When Ti2Nb4Ni9 (Cm) is calculated with r2SCAN+rVV10, the density of states within about 0.4 eV of the Fermi level is 0.893 states/eV per atom and the energy of mixing from Ti2Ni3 and Nb2Ni3 in the C2/m structure is 1.675 meV/atom. When a gallium-on-tin substitution in UAu2Sn (R-3m) (1 out of 8) is calculated with PBEsol, the density of states within about 0.4 eV of the Fermi level is 1.723 states/eV per atom, the net spin moment of the cell is 0.000 μB and the largest spin moment on one atom is 2.066 μB. When Hf substituting for Y in YIrSi (Pnma) (25% Hf) is calculated with vdW-DF3-opt1, the density of states within about 0.4 eV of the Fermi level is 0.442 states/eV per atom. We ran SOGGA on a neutral Xe interstitial in Sr2YS3 (P-3m1) (24-atom cell) and found that its density of states within about 0.4 eV of the Fermi level is 0.249 states/eV per atom.